Computed values

We ran r²SCAN on H transport along the coincidence interface of Cu(111) with Ti(0001) (4:3 coincidence cell, rotation angle 30°, Ti strained by -0.6% and -0.6%) (remark: this method missed its lab check; an idealized interface; the defect probably lies lower away from the interface) and found that its relative energy of interstitial H, referenced to the most stable H state there is 0.00 eV.
When H diffusion along the coincidence interface of Ru(0001) with O-terminated α-quartz SiO2(0001) (periodic interface cell with 13:4 surface cells, 13.9° between the lattices, SiO2 strain -0.9% × -0.9%) is calculated with GGA-PBEsol (remark: the same calculation in r2SCAN missed its lab check; an idealized interface; metastable, as the host can rebuild around the defect; some host atoms leave their sites in the lowest form), the relative energy of interstitial H, referenced to the most stable H state there is 0.00 eV.